Computed values

LDA run on Pca2₁ Hf0.5Zr0.5O2 with 12.5% Ce on the cation sites, (111) layer biaxially strained by -2%, one Hf14Zr14Ce4O64 quasirandom cell, no configurational averaging (remark: not checked against measurements) finished: computed band gap (counting any defect levels) = 2.2 eV
unimolecular rate theory on r2SCAN-D4//PBE0-D3(BJ) run on gaseous MoOCl3, 10 Pa in 100 Pa of N2 (remark: the same calculation in ωB97M-V missed its lab check on main-group rates; faster routes may be missing) finished: log10 of an upper bound on the total one-step unimolecular decomposition rate in s⁻¹ (100 °C) = -32.3, log10 of an upper bound on the total one-step unimolecular decomposition rate in s⁻¹ (200 °C) = -22.2, log10 of an upper bound on the total one-step unimolecular decomposition rate in s⁻¹ (300 °C) = -15.8, log10 of an upper bound on the total one-step unimolecular decomposition rate in s⁻¹ (400 °C) = -11.4
r²SCAN run on compositionally disordered face-centered cubic Ir0.5Pt0.5 finished: mean Bader charge of Pt = -0.09 e, mean Bader charge of Ir = 0.09 e
B3LYP-D4/C-PCM with no outer waters run on aqueous [Ge(C2H4NO2)(OH)4]⁻, octahedral, singlet, ligand bound by 1 amine N and 1 carboxyl O; ligand, in any protonation state: glycinate finished: bond length from Ge to the ligand's carboxyl O = 2.033 Å, bond length from Ge to the ligand's amine N = 2.122 Å, shortest bond length from Ge to hydroxide = 1.863 Å, longest bond length from Ge to hydroxide = 1.886 Å